We ran r²SCAN on r²SCAN+rVV10 geometries on a free-standing (101) film of 6 cation layers cut from tetragonal (P42/nmc) HfO2 (indexed on a 3.6 × 3.6 × 5.2 Å cell, bare, doped with 1 La for Hf and 1 F for O per 45 Å² cell, dopants in the outermost cation layer) (remark: the same calculation in r2SCAN+rVV10 missed its lab check; the doped film is only metastable; the doped film is only metastable with the dopants in the middle) and found that its segregation energy relative to the film center (negative if favorable) is -2.215 eV per La. When a substrate-free Hf$_{0.5}$Zr$_{0.5}$O$_2$ film 6 cation layers thick, cut parallel to the (101) plane of the tetragonal P42/nmc crystal (indexed on a 3.6 × 3.6 × 5.2 Å cell, Hf and Zr in alternate planes, bare, doped with 1 La for Hf and 1 interstitial H per 45 Å² cell, dopants in the outermost cation layer) is calculated with PBEsol on r²SCAN+rVV10 geometries (remark: the same calculation in r2SCAN+rVV10 missed its lab check; the doped film is only metastable with the dopants in the middle), the segregation energy relative to the film center (negative if favorable) is -2.460 eV per La. When a substrate-free ZrO$_2$ film 6 cation layers thick, cut parallel to the (101) plane of the tetragonal P42/nmc crystal (indexed on a 3.6 × 3.6 × 5.2 Å cell, bare, doped with 1 La for Zr and 1 interstitial H per 45 Å² cell, dopants in the outermost cation layer) is calculated with LDA on r²SCAN+rVV10 geometries (remark: the same calculation in r2SCAN+rVV10 missed its lab check), the segregation energy relative to the film center (negative if favorable) is -2.647 eV per La.